Si (space group Fd-3m), brittle cleavage parallel to the (211) crystallographic plane, cut within an atomic layer, leaving some of its atoms on each side by r2SCAN => longitudinal modulus along the plane normal 198 GPa
gas-phase reaction Si(NMe2)3(NEtMe) → Si(NHMe)(NMe2)3 + C2H4 by transition-state theory on ωB97M(2)//PBE0-D3(BJ) (remark: not checked against measurements) => log10[k∞(200 °C)/s⁻¹] -18.6, log10[k∞(300 °C)/s⁻¹] -13.1, log10[k∞(400 °C)/s⁻¹] -9.1
InGaZnO4 with an amorphous structure, Ga atom (bonded to 4 O at 1.83 to 1.90 Å), no defects, quench #2 by HSE06 on r2SCAN geometries (remark: such values missed their lab check; a learned potential made the glass) => nuclear quadrupole coupling constant C_Q of ⁷¹Ga -17.3 MHz
isolated Au adatom at the A-type step (square microfacet) of Al(111) by transition-state theory on PBEsol with r2SCAN+rVV10's prefactor (remark: the same calculation in r2SCAN+rVV10 missed its lab check on barriers) => hop frequency per pathway for crossing the descending step at 25 °C 2.1e+07 s⁻¹, hop frequency per pathway for crossing the descending step at 100 °C 2e+08 s⁻¹, hop frequency per pathway for crossing the descending step at 250 °C 2.6e+09 s⁻¹, hop frequency per pathway for crossing the descending step at 400 °C 1.1e+10 s⁻¹
C2H6 adsorbed on 4H-SiC(0001) with monolayer OH termination of the top Si atoms, associative (non-dissociative) adsorption at 1.02 nm⁻² by r2SCAN+rVV10 (remark: an idealized termination) => smallest interatomic distance between non-bonded adsorbate C and surface H atoms 2.71 angstrom, largest Δd(C-H) on adsorption 0.002 angstrom, maximum change in C–C bond length upon adsorption 0.001 angstrom
amorphous SiO2 slab bearing 4.1 OH per square nanometer of surface, band of the torsion of CH3 bonded to N (mixed with the rock of CH3 bonded to N; one mode per cell) at the reacting site before the step O-H* + O-Hf(C5H5)(NMe2)2* → (O)2Hf(C5H5)(NMe2)* + HNMe2 (earlier: HfCp(NMe2)3 binds at O-H and loses NMe2 as HNMe2), cell covering 1.5 square nanometres by PBEsol (remark: not checked against measurements; one small patch, and a learned potential made the glass; rough, from few k-points) => IR band intensity per simulation cell (sum over both field directions parallel to the surface) 1.8 km/mol
amorphous Si3N4 with NH2 and NH surface densities of 4.3 and 4.3 nm⁻², etch step (*N)2SiF2 + HF(g) + NH3(g) → (*N)SiF3 + *NH + NH3(g) (HF breaking the Si-N back bond, with NH3 as the proton's relay; once the site has reacted with 1 HF), Si center, neighbors before reaction F (1.59 Å), F (1.61 Å), N (1.73 Å) and N (1.75 Å), scission of the 1.75 Å bond, 1.16 nm² cell by transition-state theory on r2SCAN+rVV10 (remark: this method missed its lab check on barriers; a lower path may exist; its edge-sharing tetrahedra may be unusually reactive; one patch of a glass that a learned potential made; one site of one small amorphous model; the surface is metastable, as it has a lower form) => log10 k (k in s⁻¹, reaction from the adsorbed state, 25 °C) -11.1, log10 k (k in s⁻¹, reaction from the adsorbed state, 250 °C) -1.8, log10 k (k in s⁻¹, reaction from the adsorbed state, 600 °C) 3.1
product adduct in the gas-phase ligand-exchange reaction of PtF6 with Al(CH3)3 to give Pt(CH3)F5 and Al(CH3)2F, 2S+1 = 3 by PW6B95-D3(BJ)//ωB97X-D3(BJ) (remark: not checked against measurements; strong spin-orbit coupling is left out) => enthalpy change from the free reactants at 298 K -620.1 kJ/mol
the gas-phase reaction ZrBr4 + H2S → ZrBr3(SH) + HBr by ωB97M-V//PBE0-D3(BJ) (remark: not checked against measurements) => ΔH_rxn at 298 K 64.7 kJ/mol, ΔrG (298 K, 1 bar) 58 kJ/mol, ΔrG (500 K, 1 bar) 53 kJ/mol, ΔrG (700 K, 1 bar) 47 kJ/mol
the gas-phase dissociative electron attachment e⁻ + CH3I → CH3 + I⁻ by PBE0-D3(BJ)//ωB97X-D3(BJ) (remark: not checked against measurements) => 0 K thermochemical threshold energy -0.60 eV
near-interface oxygen vacancy in a-HfO2/a-Al2O3, d = 3.1 Å from interface 2 into a-Al2O3, local coordination 3 × Al by r2SCAN (remark: one site in one model; shallow levels aren't counted; the defect moves or rebonds away from this site; a lower structure may be missing) => equilibrium charge state for EF = E_VBM of a-HfO2 2 e, q at EF = E_CBM of amorphous HfO2 0.00 e
the reaction CCHCC* → CHC* + C2* on Mo(110) by rev-vdW-DF2 => length of the breaking C-C bond at the TS 1.83 angstrom, transition-state imaginary-mode wavenumber with immobile slab atoms, sign dropped 280 cm^-1, net Bader charge of the adsorbate at the transition state -2.39 e, ZPE correction to the forward barrier -0.04 eV